DFT results

Within DFT-r2SCAN, Mg on Al's site next to Si on Al's site in rhombohedral LaAlO3 (R-3c) (remark: a level of Mg_Al–Si_Al may be missing) is found to have an E<sub>b</sub> (energy cost of separating the pair) for Mg<sub>Al</sub>[-] + Si<sub>Al</sub>[+] ⇌ (Mg<sub>Al</sub>-Si<sub>Al</sub>)[0] of 0.29 eV.